DFT results

## AlGeO3 (P-31m)
r2SCAN meta-GGA results
crystal density: 4.21 g cm⁻³
energy relative to competing phases: 19 meV atom⁻¹
cohesive energy (E_coh): 5.66 eV atom⁻¹

## Li4Ni3V3Sb2O16 (Cm)
r2SCAN+U results
crystal density: 4.98 g cm⁻³
energy relative to competing phases: 44 meV atom⁻¹

## TlPbSe2 (Cmcm)
r2SCAN+rVV10 results
crystal density: 7.82 g cm⁻³
energy relative to competing phases: 91 meV atom⁻¹
cohesive energy (E_coh): 3.14 eV atom⁻¹

## Nd2Co2Ga (Immm)
r2SCAN meta-GGA results
crystal density: 7.79 g cm⁻³
energy relative to competing phases: 85 meV atom⁻¹
N(EF): 0.51 per eV per atom

## Sb6O13 (Cm)
r2SCAN+rVV10 results
crystal density: 5.62 g cm⁻³
energy relative to competing phases: 54 meV atom⁻¹
cohesive energy (E_coh): 4.32 eV atom⁻¹

## Y2Ru (Pnma)
r2SCAN meta-GGA results
crystal density: 6.41 g cm⁻³
energy relative to competing phases: 46 meV atom⁻¹
cohesive energy (E_coh): 5.13 eV atom⁻¹
N(EF): 0.40 per eV per atom

## Cs2ZnTe (Fm-3m)
r2SCAN+rVV10 results
crystal density: 4.39 g cm⁻³
energy relative to competing phases: 284 meV atom⁻¹
cohesive energy (E_coh): 2.09 eV atom⁻¹

## VCrC (P21212)
r2SCAN meta-GGA results
crystal density: 6.21 g cm⁻³
energy relative to competing phases: 128 meV atom⁻¹
cohesive energy (E_coh): 5.53 eV atom⁻¹
N(EF): 0.59 per eV per atom

## MgCd2S3 (Cmc21)
r2SCAN+rVV10 results
crystal density: 3.96 g cm⁻³
energy relative to competing phases: 17 meV atom⁻¹
cohesive energy (E_coh): 3.36 eV atom⁻¹

## PrVO3 (P21/c)
r2SCAN+U results
crystal density: 6.62 g cm⁻³
observed: PrVO3 (perovskite, Pnma): density 6.759 g/cm³ (from unit-cell volume)

## GeV2O6 (P-1)
r2SCAN+U results
crystal density: 4.83 g cm⁻³
energy relative to competing phases: 61 meV atom⁻¹

## henmilite (Ca2Cu[B(OH)4]2(OH)4) (P-1)
r2SCAN+rVV10 results
crystal density: 2.59 g cm⁻³
energy relative to competing phases: 8 meV atom⁻¹
cohesive energy (E_coh): 4.56 eV atom⁻¹
observed: density 2.523 g/cm³ (henmilite, X-ray density, X-ray diffraction)

## orthorhombic MnCoSi
r2SCAN meta-GGA results
crystal density: 6.55 g cm⁻³
energy relative to competing phases: -11 meV atom⁻¹
cohesive energy (E_coh): 4.67 eV atom⁻¹
N(EF): 0.21 per eV per atom

## Fe5Ni2 (C2/m)
r2SCAN meta-GGA results
crystal density: 8.18 g cm⁻³
energy relative to competing phases: 40 meV atom⁻¹
cohesive energy (E_coh): 4.69 eV atom⁻¹
N(EF): 0.81 per eV per atom

## Rb2TeSe4 (C2/m)
r2SCAN+rVV10 results
crystal density: 4.55 g cm⁻³
cohesive energy (E_coh): 2.88 eV atom⁻¹

## Ti5Ga2C3 (R-3m)
r2SCAN meta-GGA results
crystal density: 5.32 g cm⁻³
energy relative to competing phases: 0 meV atom⁻¹
cohesive energy (E_coh): 6.09 eV atom⁻¹
N(EF): 0.29 per eV per atom

## MgSiAsP (Cc)
r2SCAN meta-GGA results
crystal density: 2.98 g cm⁻³
cohesive energy (E_coh): 3.63 eV atom⁻¹

## Sr2Co4GaSi3 (P4mm)
DFT (PBEsol) results
crystal density: 5.78 g cm⁻³
energy relative to competing phases: 47 meV atom⁻¹
N(EF): 0.41 per eV per atom

## LiNiSn (Pnma)
r2SCAN meta-GGA results
crystal density: 6.06 g cm⁻³
energy relative to competing phases: 29 meV atom⁻¹
cohesive energy (E_coh): 3.45 eV atom⁻¹
N(EF): 0.39 per eV per atom

## ZrTi2O (Cmmm)
r2SCAN meta-GGA results
crystal density: 5.69 g cm⁻³
energy relative to competing phases: -29 meV atom⁻¹
cohesive energy (E_coh): 6.03 eV atom⁻¹
N(EF): 0.57 per eV per atom

## V5Ge3B (P63/mcm)
r2SCAN meta-GGA results
crystal density: 7.01 g cm⁻³
energy relative to competing phases: 9 meV atom⁻¹
cohesive energy (E_coh): 5.08 eV atom⁻¹
N(EF): 0.46 per eV per atom

## Li2Cd3O4 (R-3m)
r2SCAN meta-GGA results
crystal density: 6.70 g cm⁻³
energy relative to competing phases: -1 meV atom⁻¹
cohesive energy (E_coh): 3.45 eV atom⁻¹

## A15 Mo3Sn (Pm-3n)
r2SCAN meta-GGA results
crystal density: 10.22 g cm⁻³
energy relative to competing phases: 55 meV atom⁻¹
cohesive energy (E_coh): 4.98 eV atom⁻¹
N(EF): 0.55 per eV per atom

## Sm3Mn4Sn4 (Immm)
r2SCAN meta-GGA results
crystal density: 7.46 g cm⁻³
energy relative to competing phases: -26 meV atom⁻¹
N(EF): 0.54 per eV per atom

## PtSe (P42/mmc)
r2SCAN meta-GGA results
crystal density: 10.51 g cm⁻³
energy relative to competing phases: 17 meV atom⁻¹
cohesive energy (E_coh): 4.48 eV atom⁻¹

## Ag2HgSiSeS3 (Pmn21)
r2SCAN meta-GGA results
crystal density: 5.57 g cm⁻³
energy relative to competing phases: 25 meV atom⁻¹
cohesive energy (E_coh): 3.18 eV atom⁻¹

## Ti2Ag (I4/mmm)
r2SCAN meta-GGA results
crystal density: 6.60 g cm⁻³
energy relative to competing phases: -6 meV atom⁻¹
cohesive energy (E_coh): 4.12 eV atom⁻¹
N(EF): 0.54 per eV per atom

## AlS (R3m)
r2SCAN+rVV10 results
crystal density: 2.25 g cm⁻³
energy relative to competing phases: 39 meV atom⁻¹
cohesive energy (E_coh): 4.42 eV atom⁻¹

## YV6Sn4Sb2 (P6/mmm), no spin
r2SCAN meta-GGA results
crystal density: 7.73 g cm⁻³
cohesive energy (E_coh): 4.13 eV atom⁻¹
N(EF): 0.92 per eV per atom

## Ca2H3I (P-3m1)
r2SCAN+rVV10 results
crystal density: 3.54 g cm⁻³
energy relative to competing phases: 26 meV atom⁻¹
cohesive energy (E_coh): 3.12 eV atom⁻¹

## MgFeTi4O10 (Amm2)
r2SCAN+U results
crystal density: 3.89 g cm⁻³
energy relative to competing phases: 1 meV atom⁻¹
observed: Mg0.5Fe0.5Ti2O5 (alloy, pseudobrookite, Cmcm): density 3.904 g/cm³ (X-ray)

## Ag3NiF6 (P21/c)
r2SCAN+U results
crystal density: 6.16 g cm⁻³
energy relative to competing phases: 12 meV atom⁻¹